Computed values

Q: What does r²SCAN give for La2AsN in No. 11?
A: The volume is 24.9 Å³/atom.

Q: What does r2SCAN+rVV10 give for LiVO4H2 in No. 15?
A: The volume is 8.8 Å³/atom.

Task: estimate the r²SCAN result for Sn2AgTe3 in No. 123.
Answer: shear modulus 20 GPa and Young's modulus 54 GPa

Q: What does r²SCAN give for the (001) surface of orthorhombic NiGe in Pnma (no spin)?
A: The work function is 4.55 eV.

Task: estimate the r²SCAN result for AlHf3C2 MAX phase.
Answer: magnetic moment 0.00 μB/atom

Q: What does HSE06 give for Cu2SrGeSe4 in No. 40?
A: The computed band gap is 1.71 eV.

Q: What does the study of a defect (r2SCAN+rVV10, against HSE06's band edges) give for interstitial H in α-SnS in Pnma?
A: The defect's formation energy in mid-gap, under the growth that favours it is 1.53 eV.

Q: What does r²SCAN give for a (010)-oriented surface of Zr5Bi2O13 in No. 14?
A: The surface energy is 0.30 J/m2.

Q: What does r²SCAN give for the (0001) surface of In2Al5N4 in P3m1 (remark: on the Al side of (0001), nearest to Al)?
A: The energy of H2's fragments side by side in r2SCAN is 0.35 eV.

Q: What does r2SCAN+rVV10 give for Ra2P2S6 in P-1?
A: The volume is 26.0 Å³/atom.

Task: estimate the r2SCAN+rVV10 result for IrGd2Te in No. 63.
Answer: volume 25.8 Å³/atom

Task: estimate the r²SCAN result for SnLa3CsTe3 in No. 160.
Answer: formation energy -1.56 eV/atom

Q: What does r²SCAN give for an interstitial H atom (H_i) in RhMnSc2 in No. 225 (remark: in a cell of 16 atoms)?
A: The binding energy of one added H atom is 0.37 eV and the volume that one added H atom takes up is 2.0 Å³.

Q: What does r²SCAN give for Mn10RhPd33I2 in Amm2?
A: The volume is 15.8 Å³/atom.

Task: estimate the r²SCAN result for Ta2ZnO6 in No. 150.
Answer: formation energy -2.76 eV/atom

Task: estimate the r2SCAN, without spin-orbit coupling, averaged at 300 K, over all directions result for AgY2KO4 in No. 164.
Answer: mean hole mass 3.36 mₑ

Q: What does r²SCAN give for TaTiC2 in No. 141?
A: The magnetic moment is 0.00 μB/atom.

Q: What does HSE06 give for BeSi2CN2 in Cmc21?
A: The computed band gap is 4.28 eV.

Q: What does r²SCAN give for Sn3HfO8 in No. 31?
A: The shear modulus is 101 GPa and the Young's modulus is 261 GPa.

Task: estimate the r²SCAN result for Ti2ZrN3 in No. 70.
Answer: density 6.09 g/cm³, energy above competing phases 54 meV/atom, cohesive energy 6.80 eV/atom and states at Fermi level 0.41 per eV per atom

Q: What does r2SCAN+U give for MoNi2O6 in No. 60?
A: The formation energy is -1.30 eV/atom.

Task: estimate the RPBE result for a (010)-oriented surface of Rh2Er3Ge3 in No. 63 (remark: on (010), nearest to Ge).
Answer: barrier to splitting gaseous N2 in RPBE 0.99 eV, barrier to splitting adsorbed N2 in RPBE 1.29 eV, transition-state energy for splitting N2 in RPBE 0.99 eV and energy of N2's fragments side by side in RPBE -0.49 eV

Task: estimate the the study of a defect (r2SCAN, against HSE06's band edges) result for interstitial Cu in SrLaAl2O5F in Cmcm.
Answer: defect's formation energy in mid-gap, under the growth that favours it 4.85 eV and mid-gap cost of interstitial Cu from its element 4.85 eV

Task: estimate the r²SCAN result for GdZr6VO16 in P1.
Answer: volume 11.9 Å³/atom